First-principles data

| compound | symmetry | system | method | r²SCAN adsorption energy of O [eV] |
|---|---|---|---|---|
| magnesium titanium tungsten nitride MgTiW₃N₆ | P3̄1m, trigonal | (0001) slab | r2SCAN | -0.09 |